[PBEsol] chalcopyrite AgAlSe2, uniaxially strained by -1.6% along [110]: median of the optical transition energies = 4.917 eV, total energy per atom referenced to zero strain = 1.085 meV/atom, uniaxial stress (+ tensile, − compressive) = -0.887 GPa
[r2SCAN] Bi2 Ca1 Hf1 O6 (P-6m2, no. 187): median of the optical transition energies = 6.110 eV
[r2SCAN] Ag1 Br2 Cl2 Cs2 Li1 (Pmm2, no. 25): median of the optical transition energies = 9.664 eV
[HLE17] S1 Sb2 Te2 (P2/m, no. 10), uniaxially strained by -2% along [010]: median of the optical transition energies = 2.067 eV
[MS2] Hg3 S2 Se2 Zn1 (Cmm2, no. 35): median of the optical transition energies = 3.056 eV
[rSCAN] Ga3 In1 P1 Sb3 (Amm2, no. 38): median of the optical transition energies = 3.407 eV
[r2SCAN] Ca2 Mg1 Mo1 O6 (P-1, no. 2), cell parameters taken from Sr2MgMoO6: median of the optical transition energies = 7.187 eV
[HSE06+BSE] As2S3 (P21/m), on the lattice of Sb2S3: median of the optical transition energies = 2.189 eV
[PBEsol] Sr2SH2 (P-3m1), +4.5% shear strain between [1-100] and [0001]: median of the optical transition energies = 6.341 eV, total energy per atom referenced to zero strain = 4.161 meV/atom, shear stress = 1.452 GPa
[sX-LDA] Ag2 Ge1 Mg1 Se4 (Ama2, no. 40): median of the optical transition energies = 5.196 eV
[AK13] Na2ZnSnS4 (I-42m): median of the optical transition energies = 7.533 eV
[EV93] Ag1 F3 Li2 (P-3m1, no. 164), under an applied pressure of 4.5 GPa: median of the optical transition energies = 9.850 eV